DFT results

O-deficient, In-doped monoclinic ZrO₂ (P21/c), 6.25% of cation sites holding In and 1.56% of O sites empty for charge neutrality, lattice-matched to the polar phase's (001) plane under +2% biaxial strain, own minimum-energy orientation, cation disorder from a single Zr₃₀In₂O₆₃ SQS
functional: r2SCAN+rVV10
effective coordination number of In: 6.0
mean bond length of In: 2.169 Å
effective coordination number of Zr: 6.6
mean bond length of Zr: 2.138 Å
effective coordination number of O: 3.4
mean bond length of O: 2.141 Å